SCAN+rVV10 run on (100) FeSbSe surface (#14), film thickness 11.3 Å finished: computed direct gap E_g,dir = 0.272 eV
DFT-PBEsol run on Hf3SnO8 (#215) finished: bulk modulus = 238 GPa
DFT-PBEsol run on MgY2Sn9 (#123), neutral Y vacancy, 24-atom cell, chemical potentials of the pure elements finished: E_f = 2.18 eV
DFT (r2SCAN) run on SrCa2Ag9 (#12), neutral Ca self-interstitial, 36-atom cell, chemical potentials of the pure elements finished: E_f = 1.91 eV
PET-OMat-S (machine-learned potential) run on MnCu4Sn (#8), neutral Sn vacancy, 36-atom cell, chemical potentials of the pure elements finished: E_f = 1.59 eV
hybrid DFT (HSE06) run on ZrTiPd2Cu2In2 (#115) finished: density of states within about 0.4 eV of the Fermi energy = 0.339 states/eV per atom
DFT-PBEsol run on Sc2InSi2 (#127) finished: cell volume per atom = 18.2 Å³ per atom
hybrid DFT (HSE06) run on Be2Zn3Se5 (#160) finished: E_f = -0.85 eV/atom
AM05 run on Sr3SbO6 (R-3), Y substituting for Sr (site 1 of 2), 1 in 12 finished: density of states within about 0.4 eV of the Fermi energy = 0.722 states/eV per atom
HISS run on A15 Ti3Ir finished: density of states within about 0.4 eV of the Fermi energy = 0.783 states/eV per atom
hybrid DFT (HSE06) run on SrCa8Bi6 (#148) (remark: doubtful: it includes the strain energy of another functional's geometry) finished: E_f = -0.98 eV/atom
MEAM (force field) run on vanadium metal (V) (#223), neutral vacancy (12-fold site), 32-atom cell, chemical potentials of the pure elements finished: E_f = 2.22 eV
DFT (r2SCAN) run on In4Sn5 (#12) finished: cell volume per atom = 27.0 Å³ per atom
SG4 run on CaRh2GaGe (#107) (remark: doubtful: it includes the strain energy of another functional's geometry) finished: E_f = -0.75 eV/atom
rev-vdW-DF2 run on As8Se3 (#166), Cl incorporated on the Se sublattice (6-fold site), 1 out of 12 finished: density of states within about 0.4 eV of the Fermi energy = 0.233 states/eV per atom
vdW-DF2 run on (11-20) Cd3Hg2S2Te3 surface (#160), film thickness 6.6 Å finished: VBM depth below vacuum = 5.35 eV